AuS₃Sb (Cmc2₁) by rVV10 → min. optical phonon freq. at Γ (imag. as negative) 10.10 cm-1
AsHSr (P2₁/m), ε_biax = +0.8% in the (010) plane by PET-OMAD-S (machine-learned potential) → min. optical phonon freq. at Γ (imag. as negative) 56.51 cm-1
AgInSe₂ (R3̄m) by MACE-MPA-0 (machine-learned potential) → min. optical phonon freq. at Γ (imag. as negative) 47.44 cm-1
Ba2SnO4 (Fddd) by rigid-ion Morse (force field) → min. optical phonon freq. at Γ (imag. as negative) 26.35 cm-1
H₆LaNaRu (F4̄3m), strained +2.25% in shear between [001] and [110] by r2SCAN → min. optical phonon freq. at Γ (imag. as negative) 151.4 cm-1, average high-frequency dielectric constant 4.912, static refractive index n(0) averaged over directions 2.216
Au₂Ba₃P₃Pt (R32) by HSE06 → min. optical phonon freq. at Γ (imag. as negative) 65.64 cm-1
MoTa₇ (Cmmm), ε_biax = -0.8% in the (010) plane by PET-OMat-S (machine-learned potential) → min. optical phonon freq. at Γ (imag. as negative) 87.55 cm-1
CCl₂F₂ (Fdd2) by LDA (remark: doubtful: it relaxed to a cell whose proportions differ from the given one's by over 8%) → min. optical phonon freq. at Γ (imag. as negative) 18.98 cm-1